We ran GGA-PBEsol on AsCaK in P4/nmm and found that its calculated energy gap is 1.4 eV.
We ran LDA on the Li2O (001) surface in P4_2/mnm (10.7 Å film) and found that its calculated energy gap is 3.1 eV. When bulk Li2O (Fm-3m) is measured, the band gap is 8.0 eV (single crystal).
When the (100) surface of CsCNSe in Pnma (8.1 Å film) is calculated with r²SCAN, the calculated energy gap is 4.4 eV.
We ran HSE06 on the (100) surface of MgZnO2 in P4/nmm (4.5 Å film) and found that its calculated energy gap is 1.4 eV. Measurements on Mg0.5Zn0.5O (alloy) find a band gap of 4.5 eV (film, metastable solid solution).
We ran HSE06 on the F6PdTl2 (110) surface in Fm-3m (6.0 Å film) and found that its calculated energy gap is 3.9 eV.
We ran GGA-PBEsol on a (100) surface slab of MoTaV (about 8 Å thick (on the ordered crystal's own axes), with Nb for the outermost V) and found that its calculated energy gap is 0.0 eV.
We ran HSE06 on CaBi2O6 in P-31m (remark: doubtful: two programs disagree under PBEsol) and found that its calculated energy gap is 2.8 eV.
We ran GGA-PBEsol on Ag2Ga2SSe3 in C2 and found that its calculated energy gap is 0.5 eV.
When a (11-20) surface slab of CuIrS2 (about 14 Å thick (on the ordered crystal's own axes), with Rh for the outermost Ir) is calculated with HSE12, the calculated energy gap is 1.4 eV.
We ran SOGGA on the Cl3RbSr (001) surface in Pnma (7.6 Å film) and found that its calculated energy gap is 4.6 eV.
When the Au4GaSc2Zn (11-20) surface in R-3m (11.5 Å film) is calculated with HSE06, the calculated energy gap is 0.0 eV.
When HfInPd in P-62m is calculated with HSE06, the calculated energy gap is 0.0 eV.
When Ba2FeO6Sr in I4/m is calculated with HSE06, the calculated energy gap is 0.0 eV.
We ran HISS on the Br6CdSbTl (11-20) surface in P312 (10.7 Å film) and found that its calculated energy gap is 4.0 eV.
We ran r²SCAN on AgSi2Bi2As in Cc and found that its calculated energy gap is 0.0 eV.
When Cl2HgSSb2Se in Cm is calculated with HSE06 (remark: doubtful: it relaxed to a cell whose proportions differ from the given one's by over 8%), the calculated energy gap is 1.8 eV.
We ran OFR2 on GeNi in P4/nmm and found that its calculated energy gap is 0.0 eV.
When the (010) surface of InGa4As4Sb in Cm (6.2 Å film) is calculated with HISS, the calculated energy gap is 1.0 eV.
We ran HISS on the Hf5Ru4V (110) surface in P4/mmm (9.1 Å film) and found that its calculated energy gap is 0.0 eV.
We ran GGA-PBEsol on a (100) surface slab of Ni4Pd (about 7 Å thick ({211} on the underlying cubic axes)) and found that its calculated energy gap is 0.0 eV.
We ran r2SCANh on CdSTe2Zn2 in Cm and found that its calculated energy gap is 1.6 eV.
When the CGaV2 (11-20) surface in R3m (5.8 Å film) is calculated with TM, the calculated energy gap is 0.0 eV.
When Au3CuIn in P2_1/c is calculated with r2SCAN+SOC, the calculated energy gap is 0.0 eV.
We ran HSE06 on the CuGdS2 (100) surface in P2_1/c (12.5 Å film) and found that its calculated energy gap is 1.8 eV.